Formula & Case & Method & Hirshfeld charge on the Mo atom [e] & Hirshfeld charge on each ethylcyclopentadienyl ligand [e] & Hirshfeld charge on the lone H on the central Mo [e] & Hirshfeld spin population on the Mo atom & Hirshfeld spin population on each ethylcyclopentadienyl ligand & Hirshfeld spin population on the lone H on the central Mo \\
\hline
gaseous Mo(EtCp)2H & name: bis(ethylcyclopentadienyl)hydridomolybdenum & ωB97X-D3(BJ) & 0.36 & -0.12 & -0.12 & 0.85 & 0.08 & 0.00 \\